{"compound": "HfZr5N6", "space_group": "P-6m2, No. 187", "system": "+2.4% equibiaxial strain in (11-20), other strain components zero", "method": "PET-OMat-S (machine-learned potential)", "E_strain [meV per atom]": 23.04, "direction-averaged in-plane stress σ_ip (positive for tension) [GPa]": 12.13}
{"compound": "CdI2-type hafnium(IV) selenide", "method": "MACE-MPA-0+D3(BJ) (machine-learned potential)", "average volume per atom [Å3/atom]": 24}
{"compound": "AgCu2Sn", "space_group": "P-6m2", "method": "DFT (PBE)", "D(E) averaged from about 0.2 eV below to about 0.2 eV above E_F [states/eV per atom]": 0.352, "mean Fermi velocity ⟨v_F⟩ [10⁵ m/s]": 8.745}
{"compound": "NiHg4", "space_group": "Im-3m, No. 229", "system": "P = 6 GPa", "method": "DFT (PBEsol)", "average volume per atom [Å3/atom]": 20}